r²SCAN+rVV10 run on AgMgAc3As4 [R3m] finished: enthalpy of formation = -1.34 eV atom⁻¹
DFT-r2SCAN run on Cu2KCl4F [P-1] finished: enthalpy of formation = -1.33 eV atom⁻¹
DFT-HSE06 run on CoLaSr2O5 [Pna21] finished: enthalpy of formation = -2.61 eV atom⁻¹
r²SCAN+rVV10 run on Pa3Ba5Te12 [P-62m] finished: enthalpy of formation = -1.57 eV atom⁻¹
DFT-r2SCAN run on CaIn3Ge4 [P3m1] finished: enthalpy of formation = -0.20 eV atom⁻¹
DFT-r2SCAN run on ZnScNb2N5 [R-3m] finished: enthalpy of formation = -1.06 eV atom⁻¹
DFT-r2SCAN run on chromium nitride (CrN) [P-6m2] finished: enthalpy of formation = -0.53 eV atom⁻¹ [experiment: CrN (Fm-3m): formation enthalpy -0.6073 eV/atom (298 K)]
DFT-r2SCAN run on Mo2Cu2O5 [R-3m] finished: enthalpy of formation = -1.35 eV atom⁻¹